Calculated properties

* GeMgO8V2(100) surface (C2/m, No. 12): r2SCAN surface energy 0.5 J m-2
* Mn5Si3-type pentatitanium trisilicide(10-10) surface: PBEsol surface energy 2.5 J m-2
* PdRuIr2Te8 (P21/m), (20-1) surface: r2SCAN+rVV10 (remark: perhaps lowered by a distortion) surface energy 0.8 J m-2
* S6Sc2Ta(11-23) surface (R-3, No. 148): r2SCAN+D4 surface energy 0.3 J m-2
* BiCaNaO6W(10-17) surface (R3, No. 146): r2SCAN (remark: perhaps lowered by a distortion) surface energy 0.8 J m-2
* B2C2Mg(001) surface (Pbcm, No. 57): r2SCAN (remark: may be polar) surface energy 1.6 J m-2
* cubic SrF2 (Fm-3m), (331) surface: r2SCAN surface energy 0.6 J m-2 [lab value: SrF2 (fluorite, Fm-3m): surface energy = 0.42 J/m² (controlled cleavage)]
* Al2CGe(0001) surface (P63/mmc, No. 194): r2SCAN surface energy 1.5 J m-2
* Si15O8N14 (Pc), (100) surface: r2SCAN (remark: may be polar) surface energy 2.3 J m-2
* MoNaO6ScSr(111) surface (Pc, No. 7): r2SCAN surface energy 1.2 J m-2
* Ag4Ge3Te8Ti(12-32) surface (R-3m, No. 166): r2SCAN surface energy 0.3 J m-2
* Ba31CaN32SiTi7(010) surface (P1, No. 1): r2SCAN surface energy 0.6 J m-2